DFT results

Hf2C [P-3m1] was studied in MS2, where its calculated Eg equals 0.0 eV.
Within PBEsol, La2Pt2CuAuZn4 [P-4m2] (1 + 1 superlattice) is found to have a calculated Eg of 0.0 eV.
Within HSE06+D3, a two-dimensional structure of silicon disulfide (SiS₂) is found to have a calculated Eg of 2.3 eV.
Within LDA, Hf2Zr2CuZnGa2 [R-3m] (2 + 2 superlattice) is found to have a calculated Eg of 0.0 eV.